Calculated properties

compound, case, theory, remark, shortest lattice parameter [Å], median cell edge length [Å], largest unit cell length [Å], volume per formula unit [Å³], maximum displacement from an ideal lattice site [Å]
anatase TiO2 with 4 La for Ti and 2 O vacancies in 8 formula units, "lowest arrangement found, stress-free, space group P21/c", r2SCAN+rVV10, not checked against measurements; the anatase cell is probably only metastable; the anatase cell is partly reconstructed, 3.740, 4.030, 11.834, 44.16, 1.62
brookite-phase TiO2 with 2 neodymium substituted for titanium and 1 oxygen vacancy for every 16 formula units, "lowest arrangement found, stress-free, space group P1", r2SCAN+rVV10, not checked against measurements; the brookite cell is partly reconstructed; the brookite cell's phonons weren't tested, 5.176, 5.463, 9.488, 33.53, 0.81
brookite TiO2 with 1 Al for Ti and 1 P for Ti in 16 formula units, "lowest arrangement found, stress-free, space group P1", r2SCAN+rVV10, not checked against measurements; the brookite cell's phonons weren't tested, 5.092, 5.377, 9.063, 31.02, 0.26
4H phase of GdScO3, "stress-free, space group P31c", r2SCAN+rVV10, not checked against measurements; the 4H hexagonal cell's phonons weren't tested, 5.566, 5.566, 9.988, 66.98, 1.11